First-principles data

[DFT-PBEsol] Zn segregant at the Ti-terminated Ir(111)/TiN(111) coincidence interface, areal solute density 1/1.02 nm⁻², commensurate 16:13 surface cells, θ = 13.9°, ε(TiN) = 0.8%, 0.8% (remark: not checked against measurements; an idealized interface, with no sites tried inside the TiN): segregation energy from a substitutional site in bulk Ir (negative if bound) (most stable site) = -0.18 eV
[DFT (r2SCAN)] Cl segregant at the N-terminated Ir(111)/WC-type TaN(0001) coincidence interface, areal solute density 1/1.02 nm⁻², commensurate 16:13 surface cells, θ = 13.9°, ε(TaN) = 2.7%, 2.7% (remark: not checked against measurements; an idealized interface, with no sites tried inside the TaN): segregation energy from a substitutional site in bulk Ir (negative if bound) (most stable site) = -3.92 eV
[DFT (r2SCAN)] silicon at the coincidence-lattice interface between Ir(111) and the N-terminated (000-1) face of wurtzite-structure AlN, substitutional at the most loosely packed Ir site, 0.77 nm² per solute, 4:3 supercell matching, rotation 30°, in-plane strain in AlN of 1% and 1% (remark: not checked against measurements; an idealized interface, with no sites tried inside the AlN): segregation energy from a substitutional site in bulk Ir (negative if bound) = -1.16 eV